First-principles data

HSE gives Tl4TmY3S8 in R-3m, no. 166 (remark: 4f levels left out) a computed E_g of 2.0 eV. r2SCAN+rVV10 predicts that Y8GeAs3Te4 in R-3m, no. 166 has a density of states at the Fermi level of 0.34 per eV per atom. r²SCAN predicts that Ba2ZnGa3 in Cm has an elastic stiffness C44 of 32.1 GPa, an elastic stiffness C55 of 16.4 GPa, an elastic stiffness C66 of 28.9 GPa, an elastic stiffness C15 of 14.7 GPa, an elastic stiffness C25 of -4.6 GPa and an elastic stiffness C35 of 10.6 GPa. r2SCAN+U gives Sr5Np5O18 in P-1, no. 2 a shortest Np–O bond length of 1.97 angstrom and a shortest Sr–O bond length of 2.42 angstrom.